## Au₄InSb [F4̄3m]
WC results
calculated bandgap: 0.00 eV

## PbFe₂SnO₆ [R3], +6.75% [11̄00]/[112̄0] shear strain
PBE results
maximum atom-resolved spin moment: 3.742 Bohr magnetons
ΔE vs. the undeformed cell: 10.24 meV atom⁻¹
shear stress τ: 3.914 GPa

## HfSnO₄ [P4̄m2]
HSE06 results
calculated minimum vertical band gap: 3.584 eV

## Ce₂S₂Te [P3̄m1]
r2SCAN results
calculated bandgap: 0.00 eV